DFT results

1. MgCN2 (C2/m): PBEsol (remark: doubtful: it relaxed to a cell whose proportions differ from the given one's by over 8%) elastic stiffness c44 2.88 GPa, Poisson's ratio (Voigt–Reuss–Hill average) 0.385, longitudinal wave velocity of the polycrystalline aggregate 7.450 km/s, transverse wave speed cT in a polycrystalline solid 3.227 km/s, ΘD (elastic) 490.1 K
2. Te2SeSO8 (Cm), biaxially strained by +3% in the (010) plane: HSE06 computed direct band gap 4.463 eV
3. Cd4AsPAt2 (I-4): LDA directionally averaged hole effective mass (harmonic mean) 0.086 mₑ
4. LiHgBr3 (C2/m): LDA directionally averaged hole effective mass (harmonic mean) 0.762 mₑ